Calculated properties

formula; space group; theory; result
ScHf3N4; Pm-3m, #221; DFT (r2SCAN); "highest vibration at Γ, without the longitudinal shift 510 cm⁻¹; lowest optical vibration 150 cm⁻¹; frequency of Sc in step with its own copies 298 cm⁻¹"
SrRhBi2; Cmcm, #63; DFT (r2SCAN); "highest vibration at Γ, without the longitudinal shift 185 cm⁻¹; lowest optical vibration 20 cm⁻¹; root-mean-square frequency of the vibrations 101.8 cm⁻¹"
MgSbF5; C2/c, #15; r2SCAN+rVV10; "highest vibration at Γ, without the longitudinal shift 560 cm⁻¹; scattering efficiency of the strongest Raman line between 120 and 400 cm⁻¹ 15.1 10⁻⁹ per cm and steradian; share of the strongest Raman line between 120 and 400 cm⁻¹ in the spectrum's area 10 %; scattering efficiency of all the Raman lines between 120 and 400 cm⁻¹, longitudinal ones aside 52.3 10⁻⁹ per cm and steradian"
CaC4O4; I4/mcm, #140; DFT (r2SCAN); "highest vibration at Γ, without the longitudinal shift 1832 cm⁻¹; strongest Raman line between 120 and 400 cm⁻¹ 204 cm⁻¹; scattering efficiency of the strongest Raman line between 120 and 400 cm⁻¹ 216.3 10⁻⁹ per cm and steradian; share of the strongest Raman line between 120 and 400 cm⁻¹ in the spectrum's area 18 %; scattering efficiency of all the Raman lines between 120 and 400 cm⁻¹, longitudinal ones aside 400.0 10⁻⁹ per cm and steradian"
BaAs2O6; P-31m, #162; DFT (r2SCAN); "highest vibration at Γ, without the longitudinal shift 747 cm⁻¹; share of the strongest infrared line in the strength of all 49 %; strength of the strongest infrared line 2834 km/mol per formula unit; strength per volume of all the infrared lines 47.78 km/mol per Å³; frequency of the strongest infrared line 507 cm⁻¹"
Sr2CuN2; I4/mmm, #139; DFT (r2SCAN); "highest vibration at Γ, without the longitudinal shift 654 cm⁻¹; lowest optical vibration 109 cm⁻¹; root-mean-square frequency of the vibrations 292 cm⁻¹"
Ti(SeO3)2; P21/c, #14; DFT (r2SCAN); "highest vibration at Γ, without the longitudinal shift 912 cm⁻¹; share of the strongest infrared line between 770 and 1250 cm⁻¹ in the strength of all 2 %; strength of the strongest infrared line between 770 and 1250 cm⁻¹ 313 km/mol per formula unit; strength per volume of all the infrared lines between 770 and 1250 cm⁻¹ 2.93 km/mol per Å³; strongest infrared line between 770 and 1250 cm⁻¹ 860 cm⁻¹"
BaAg2Au3; Cmcm, #63; DFT (r2SCAN); "highest vibration at Γ, without the longitudinal shift 193 cm⁻¹; lowest optical vibration 41 cm⁻¹; frequency of Ba in step with its own copies 73.7 cm⁻¹"